## Cd3H4O5 [P-3m1]
DFT (LDA) results
atomic volume: 10 Å3/atom

## Zr<sub>5</sub>CN<sub>4</sub> [R-3m], at 6 GPa
DFT-PBEsol results
atomic volume: 12 Å3/atom